LAK on r²SCAN geometries predicts that a Ga atom (bonded to 4 O; 3.73 Å from the defect) at an O vacancy holding one H (charge +1; as H on metal; the missing O was bonded to 2 In, 1 Ga and 1 Zn; nearest metals Ga at 1.7 Å, In at 2.4 Å, Zn at 2.6 Å, In at 2.8 Å and Zn at 3.2 Å) in amorphous InGaZnO4 (remark: such values missed their lab check; a learned potential made the glass) has a ⁷¹Ga quadrupolar coupling constant C_Q of 23.7 MHz.

r²SCAN+rVV10 gives the etch step (*Ge)2SiF2 + HF(g) → (*Ge)SiF3 + *GeH (HF breaking the Si-Ge back bond; once the site has reacted with 1 F2; Ge in place of two of the site's Si neighbours) on Si(100) 2×1 with both atoms of every dimer bearing one F (cell area 1.18 nm²) (remark: not checked against measurements) a binding energy of the reactant on the surface before reaction (negative if bound) of -0.37 eV and a reaction energy from the separated reactants to the product of -1.16 eV.

harmonic transition-state theory on optB88-vdW//rev-vdW-DF2 predicts that the reaction MoCp(CO)2(NO)* → MoCp(CO)(NO)* + CO* on Mo(110) precovered with 1.1 (Cp) per nm² (1.75 nm² cell) (remark: the same calculation in rev-vdW-DF2 missed its lab check on clean surfaces' barriers; the barrier may be too high, as the path starts above the reactants' lowest state; may be too fast, as any rise to the separated fragments isn't counted) has a log₁₀ of the reaction probability per gas-surface collision at 300 °C, without blocking by the layer of 0.0.

r2SCAN predicts that the inclusion of four cubically stacked layers on (0001) in beryllium oxide (BeO) (#186) (two-interface total) has an expansion normal to the fault plane of 0.026 Å and a change in electron potential energy across the fault in the direction of the cation face of -0.532 eV.

HSE06 ΔSCF on r²SCAN+rVV10 geometries predicts that an N atom (in C7H12NZr; bonded to 2 C and Zr) of the adsorbed product of the step O-Zr(C5H5)(NMe2)2* → O-ZrH(C5H5)(NMe2)* + MeN=CH2 (earlier: ZrCp(NMe2)3 binds at O-H and loses NMe2 as HNMe2) on α-cristobalite SiO₂(101) with 4.9 Q³ silanols/nm² (surface coverage 0.61 nm⁻²) (remark: not checked against measurements; the product may have lower forms) has a N 1s core-level shift relative to N bonded to 2 C and Zr in gas-phase ZrCp(NMe2)3 of 0.68 eV.

rev-vdW-DF2 predicts that Ru(0001): cyclo[CCCH₂CH₂CHCHCH₂CH₂]* → cyclo[CCCH₂CH₂CHCHCH₂CH]* + H* (remark: not checked against measurements) has a reaction energy relative to isolated adsorbed species, without coadsorbate interactions of -0.34 eV.

HSE06 (relaxed in HSE06) predicts that absorbed moisture (a single H2O, molecular or as two -OH groups) in amorphous indium-gallium-zinc oxide with a metal atom ratio of 3:1:2 (at a site beside a void where it rests at charge 0 as two hydroxyls, with O bonded to Zn at 2.06 Å, In at 2.14 Å, and O bonded to Ga at 1.96 Å, In at 2.34 Å) (remark: a learned potential made the glass; not checked against measurements, and a related check on crystals missed; one site in one model) has an E_2OH − E_molecule of -0.22 eV.

ωB97M-V//ωB97X-D3(BJ) gives gaseous TaF5(NH3) (name: amminepentafluorotantalum) a cation ΔE_relax (neutral geometry → loosely bound fragments) of -2.62 eV.